Calculated properties

With r²SCAN+rVV10, we obtain for the reaction O-H* + HfI4 → O-HfI3* + HI on methylated amorphous SiO$_2$ with 2.8 Si-CH$_3$/nm² and 1.4 OH/nm² (model of SiOCH) (surface cell area 1.45 nm²) (remark: this method missed its lab check on barriers; one patch of a glass that a learned potential made; the slab may have a lower form) an activation barrier (from the adsorbed state) of 0.55 eV and a transition-state energy (relative to the separated reactants) of -0.37 eV.